compound	case	method	remark	result
Nb,N-codoped polar orthorhombic ZrO₂ (Pca2₁) with Nb on 3.12% of cation sites and N on 1.56% of anion sites	0 GPa, Zr₃₁NbO₆₃N quasirandom supercell, single configuration	DFT (LDA)	not checked against measurements	isotropic aggregate bulk modulus, (K_V + K_R)/2 225 GPa; G_H 110 GPa
β-Si₃N₄	nitrogen–silicon divacancy (V(N)–V(Si)), charge -1, on the N site with 3 Si at 1.73 Å and the N site with 3 Si at 1.73 to 1.74 Å, atom: N with 1 N at 1.52 Å and 2 Si at 1.72 to 1.76 Å, part of the defect	DFT (r2SCAN)	the vacancy's electrons may be shared out unevenly	ground-state Bader charge of N -1.50 e
insertion reaction In(CH₃)₃ + SiH₂ → In(SiH₂CH₃)(CH₃)₂ in the gas phase	-	CCSD(T)//ωB97X-D3(BJ)	-	heat of reaction ΔH at 298 K -260.3 kJ/mol
bare (110) face of tungsten	tricarbonyl(trimethylenemethane)ruthenium adsorbed on a full inhibitor layer of butanethiol (bound by BuSH → C4H9* + S* + ½ H2; 2.7 per nm²), less one molecule per cell,, 10 Pa gas pressure, 1.48 nm² cell	transition-state theory on rev-vdW-DF2//r2SCAN+rVV10	not checked against measurements; the inhibitors move aside, over an unknown barrier; with estimated vibrations	lg θ_eq for molecular adsorption at 250 °C, with no reactions considered 0.0